DFT results

ZnSnAsSb (Cc, no. 9); PET-OMAD-S (machine-learned potential); E_form -0.08 eV/atom
Cs2HgSnTe4 (I-42m, no. 121); SG4 (remark: doubtful: it includes the strain energy of another functional's geometry); E_form -0.53 eV/atom
Ca2Rh (I4/mcm, no. 140); r2SCAN+SOC; E_form -0.33 eV/atom
Mn2Co2SiGe (Pmn21, no. 31); DFT (r2SCAN); E_form -0.37 eV/atom
ZrAgZn2 (Fm-3m, no. 225); r2SCAN+SOC; E_form -0.18 eV/atom
La4AsN3 (Pm-3m, no. 221); DFT-PBEsol; E_form -1.11 eV/atom
Pd2NiSn4 (R-3m, no. 166); DFT (LDA) (remark: doubtful: it includes the strain energy of another functional's geometry); E_form -0.32 eV/atom
Ta2NbRu (Fm-3m, no. 225); DFT (r2SCAN); E_form -0.29 eV/atom